{"compound": "Cu(acac)2* → Cu(CH3C(O)CHC(CH2)O)(acac)* + H* (acac = acetylacetonate) on the Al-terminated θ-CuAl2(001) face with a preadsorbed CH3CH(CH2)CH3 layer of 1.6 per nm²", "system": "1.83 nm² cell, acac: acetylacetonate", "method": "RPBE//rev-vdW-DF2", "remark": "the surface itself rearranges; counts from the reactant's rearranged layer", "energy of the transition state relative to the gas-phase reactant [eV]": -0.88}
{"compound": "cubic purple plague", "space_group": "Fm-3m", "system": "free-standing wire, 0.77 nm across and running along [110],, Al7Au4 per period, 11 atoms in total", "method": "r2SCAN meta-GGA", "density of states at the Fermi level [states/(eV atom)]": 0.471}
{"compound": "gaseous Ag3(C5BrF6N2)3 (C5BrF6N2 has SMILES FC(F)(F)c1n[n-]c(C(F)(F)F)c1Br)", "system": "from the crystal with space group Pbca, 8 formula units per primitive cell", "method": "rev-vdW-DF2", "dipole moment [D]": 0.03, "mean Ag-N bond length [Å]": 2.079}
{"compound": "unpassivated W(110) surface", "system": "reaction F* + SiMe3* → SiMe3F (ligand's removal by a reducing agent's fragment; following SiMe3F → SiMe3* + F*; the grafted Si is bonded to three W of the surface), surface cell area 1.13 nm²", "method": "transition-state theory on RPBE//r2SCAN+rVV10", "remark": "not checked against measurements", "log10 of the rate constant of crossing the barrier in s⁻¹ (100 °C)": 2.6, "log10 of the rate constant of crossing the barrier in s⁻¹ (200 °C)": 4.9, "log10 of the rate constant of crossing the barrier in s⁻¹ (300 °C)": 6.3, "log10 of the rate constant of crossing the barrier in s⁻¹ (400 °C)": 7.3}
{"compound": "trigonal Al3Cu2", "space_group": "P-3m1", "system": "Al lattice sites left vacant at random, c = 6.0/100 per lattice site, or 10% relative to Al sites only", "method": "DFT (PBEsol)", "root-mean-square displacement of the atoms from their lattice sites [Å]": 0.16, "largest principal strain against the perfect crystal at equal volume (in any cell, uncertain by up to 2 points) [%]": 0.8}
{"compound": "Ga2O3 (amorphous)", "system": "O atom (neighbours Ga at 1.84 Å (which has 4 O), Ga at 1.88 Å (5 O), Ga at 1.95 Å (6 O)), defect-free quenched configuration #6, spectral broadening 1 eV, measured ZnO peak used as the energy calibration standard", "method": "r2SCAN with half a core hole", "remark": "such values missed their lab check; a learned potential made the glass", "onset of the O K-edge absorption (where the cross-section reaches 0.25 Mb) [eV]": 533.13, "centroid of the O K-edge absorption (over 528 to 548 eV) [eV]": 539.46, "peak energy of the O K-edge absorption (1st of 2 peaks) [eV]": 534.9, "peak energy of the O K-edge absorption (2nd of 2 peaks) [eV]": 539.2}
{"compound": "SiO2(101) (α-cristobalite, single SiOH: 4.9 nm⁻²)", "system": "surface O atom (bonded to H and Si, and to Co of the adsorbate; level with the adsorbate-free surface's top heavy atom) beside the adsorbed product of the step O-Co(C5H5)* + H2O2 → O-Co(OOH)* + CpH (earlier: CoCp2 binds at O-H and loses Cp as CpH), adsorbate coverage of 0.61 per nm²", "method": "r2SCAN on r2SCAN+rVV10 geometries", "remark": "the product may have lower forms", "Bader charge of O (ground state) [e]": -1.46, "Bader charge of O (with the core hole, counting its charge) [e]": -0.89}
{"compound": "ionizing electron–GeF4(NH3) collision in the gas phase that yields the GeF4 cation, a neutral NH3 fragment and 2 free electrons", "method": "CCSD(T)//ωB97X-D3(BJ)", "remark": "not checked against measurements", "thermochemical threshold energy at 0 K [eV]": 15.74}
{"compound": "Al8SbAs7", "space_group": "F-43m", "system": "Ge on Al's site, an ordered alloy, on the 16e site with 3 As + 1 Sb neighbours at a mean 2.49 Å", "method": "DD-RSH-CAM", "distance from the Ge atom to its nearest neighbour, As (charge +1) [Å]": 2.46, "displacement of the Ge atom from the lattice site (charge +1) [Å]": 0.03, "distance from the Ge atom to its nearest neighbour, As (charge 0) [Å]": 2.51, "displacement of the Ge atom from the lattice site (charge 0) [Å]": 0.06}
{"compound": "tetragonal ordered Ga0.5Al0.5Sb", "space_group": "P-4m2", "system": "boron atom occupying an antimony lattice site (B(Sb)), chemically ordered alloy, growth conditions giving the lowest formation energy, Δμ(B) = -0.07 eV, Δμ(Sb) = -0.41 eV with respect to elemental B and Sb", "method": "r2SCAN+rVV10 with HSE06 band edges + a hydrogenic model with r2SCAN's band mass", "remark": "not checked against measurements", "formation energy with Fermi level at valence band top (charge 0) [eV]": 2.81, "formation energy with Fermi level at valence band top (charge -1) [eV]": 2.83}
{"compound": "amorphous oxide with a metal composition of In:Ga:Zn = 2:3:1", "system": "Ga atom (bonded to 4 O; 2.87 Å from the defect) at interstitial H (charge -1; as a hydroxyl; nearest metals Zn at 2.4 Å, Zn at 2.5 Å, In at 2.6 Å, Ga at 2.9 Å and Ga at 3.3 Å)", "method": "LAK on r2SCAN geometries", "remark": "such values missed their lab check; a learned potential made the glass; metals trap two of the electrons, and in HSE06 such forms are almost never as stable as charge +1; includes a lasting rearrangement of the glass", "quadrupole coupling C_Q of ⁷¹Ga [MHz]": 19.4}
{"compound": "Ge dangling bond with three Ge back-bonds in the near-interface region of Ge(111) covered by GeO2", "system": "1.0 Å into the Ge from interface 1, total charge 0, reaction: Ge• + H2 → Ge-H + H", "method": "r2SCAN+rVV10 + transition-state theory with a kT/h prefactor", "remark": "one path at one site in one model; the released atom ends up bonded, not free; may include a change elsewhere in the stack; not checked against measurements", "log10 of the zero-point-corrected reverse rate per second (at 125 °C)": 3.8, "log10 of the zero-point-corrected reverse rate per second (at 400 °C)": 7.8}
{"compound": "amorphous Al2O3 on amorphous InGa3Zn2O8", "system": "Al atom (bonded to 5 O at 1.76 to 2.04 Å; 2.2 Å from the defect's centre; 2.5 Å into the amorphous Al2O3 from the interface) at an O vacancy (charge +2; 1.9 Å into the amorphous Al2O3 from the interface) in a stack", "method": "HSE06 hybrid DFT", "remark": "one small model of the interface", "intrinsic-atomic-orbital (IAO) charge of Al (ground state) [e]": 1.32}
{"compound": "cubic silver", "space_group": "Fm-3m", "system": "Si substituting for Ag at the (111) coherent twin boundary", "method": "r2SCAN (VASP)", "Bader charge of Si (on the site nearest the fault plane) [e]": 0.0, "shortest Si-Ag distance (on the site nearest the fault plane) [Å]": 2.872, "displacement of Si off its site (on the site nearest the fault plane) [Å]": 0.00, "Bader charge of Si (far from the fault) [e]": 0.0, "shortest Si-Ag distance (far from the fault) [Å]": 2.873, "displacement of Si off its site (far from the fault) [Å]": 0.00}
{"compound": "Zn_Hf point defect close to the interface of amorphous HfO2 on amorphous In3GaZn2O8", "system": "d = 0.1 Å from interface 1 into a-In3GaZn2O8, local coordination 6 × O", "method": "TASK", "remark": "one site in one model; a metastable level in HSE06; the glass itself may hold the carrier; involves a charge at which the stack's own anions bond to each other; the same calculation in HSE06 missed its lab check", "transition level above valence band of amorphous In3GaZn2O8 (0/-1) [eV]": 0.57}
{"compound": "ordered Hf0.5Zr0.5O2", "space_group": "Pc", "system": "lanthanum–vacancy defect pair (La(Hf)–Va(O)), polar orthorhombic phase, Hf and Zr in alternate (001) planes, charge -2, spin 1/2, on the O site with 2 Hf and 1 Zr at a mean 2.11 Å, about C1 symmetry, nucleus: O with 2 Hf at 2.06 to 2.16 Å and 1 Zr at 2.12 Å, 4.78 Å from the atom with the most spin", "method": "PBEsol on HSE06 geometries", "isotropic ¹⁷O hyperfine coupling a [MHz]": -8.20, "axial ¹⁷O hyperfine coupling b (A∥ = a + 2b) [MHz]": -2.13, "quadrupole coupling eQVzz/h of ¹⁷O [MHz]": 1.00, "net spin on the atom (in its Voronoi cell) [electrons]": 0.026}
{"compound": "Sb on S's site in free-standing monolayer GaS", "method": "dielectric-dependent range-separated hybrid r2SCAN", "remark": "such values missed their lab check", "transition level above valence band (+1/0) [eV]": 0.71, "transition level below conduction band (+1/0) [eV]": 3.58, "transition level relative to the vacuum level (+1/0) [eV]": -6.63, "transition level above valence band (0/-1) [eV]": 1.81, "transition level below conduction band (0/-1) [eV]": 2.48, "transition level relative to the vacuum level (0/-1) [eV]": -5.53}
{"compound": "the aqueous cleavage of the Hf-O bond of HfF3-OSi(OH)3 (a cluster model of a silicate of Hf) by H3PO4", "system": "3 further explicit waters, etchant at 1 mol/L, an alternative to the lowest path found, a path on which the metal first binds the new group", "method": "ωB97M-V/C-PCM//B3LYP-D4", "remark": "this method missed its lab check; the metal has fewer neighbors than in many solids, so may react far more easily than its film; the metal may hold too few waters; ωB97M-V's barriers on metals are below measured ones; forms with a further bridge, which can be much lower, were left out", "Gibbs energy barrier at 25 °C (largest rise from the reactants or any minimum reached first) [kJ/mol]": 48.1}
{"compound": "C-type yttrium oxide", "system": "zinc atom occupying an yttrium lattice site (Zn(Y)), charge 0, spin 1/2, on the Y site with 6 O at a mean 2.28 Å, about C1 symmetry, nucleus: O with 1 Zn at 2.21 Å and 3 Y at 2.26 to 2.35 Å, 3.08 Å from the atom with the most spin, mean of 2 alike", "method": "DD-PBE0 on HSE06 geometries", "remark": "a lower, rearranged state exists", "isotropic ¹⁷O hyperfine coupling a [MHz]": -3.44, "axial ¹⁷O hyperfine coupling b (A∥ = a + 2b) [MHz]": -4.96, "quadrupole coupling eQVzz/h of ¹⁷O [MHz]": -2.92, "net spin on the atom (in its Voronoi cell) [electrons]": 0.027}
{"compound": "O3* → O2* + O* on Ir(111) already carrying 7.8 × 10¹⁴ CO/cm²", "system": "1.03 nm² surface supercell", "method": "rev-vdW-DF2", "remark": "not checked against measurements; the layer rearranges into a higher form than its reference, and a lower one may exist; an adsorbed state may be short-lived; it may split as it lands", "reaction energy (each species adsorbed separately) [eV]": -2.05}
{"compound": "*CH3CH2I → *CH3CHI + *H on Mo(110) predosed with fluorine to 10.7 atoms nm⁻²", "system": "1.12 nm² surface supercell", "method": "harmonic transition-state theory on optB88-vdW//rev-vdW-DF2", "remark": "the same calculation in rev-vdW-DF2 missed its lab check on clean surfaces' barriers; the layer has a lower arrangement that the search missed; the layer rearranges into a higher form than its reference, and a lower one may exist", "log10 of the forward rate constant in s⁻¹ (200 °C)": -0.3, "log10 of the forward rate constant in s⁻¹ (300 °C)": 1.9, "log10 of the forward rate constant in s⁻¹ (400 °C)": 3.4}
{"compound": "polar orthorhombic (space group No. 29) HfO2 with Ca on 3.12% of cation sites, compensating V_O on 1.56% and uncompensated V_O on 3.12% of O sites", "system": "zero pressure, one Hf31CaO61 SQS", "method": "r2SCAN+rVV10", "density [g/cm³]": 10.257, "effective polar phonon frequency [cm-1]": 311}
{"compound": "the reaction Rh(acac)3* + O* → Rh(acac)2* + CH3C(O)2CHC(CH3)O* on Rh(100)", "system": "acac: acetylacetonate", "method": "harmonic transition-state theory on rev-vdW-DF2", "remark": "this method missed its lab check on barriers; the path may rise further; only an estimate, as no saddle converged", "log10 of the forward rate constant in s⁻¹ (200 °C, per site at unit coverages)": 3.3, "log10 of the forward rate constant in s⁻¹ (300 °C, per site at unit coverages)": 4.9, "log10 of the forward rate constant in s⁻¹ (400 °C, per site at unit coverages)": 6.1, "log10 of the backward rate constant in s⁻¹ (300 °C, per site at unit coverages)": -4.2}
{"compound": "bare Ge(100) p(2×2) surface with tilted dimers", "system": "adsorbed product of the step AlMe2* → AlMe* + Me* (earlier: AlMe3 monomer dissociates at its bond to Me), adsorbate coverage of 0.78 per nm²", "method": "r2SCAN on r2SCAN+rVV10 geometries", "remark": "the product may have lower forms", "shift of the vacuum level by the adsorbate (relative to the adsorbate-free surface) [eV]": -0.47}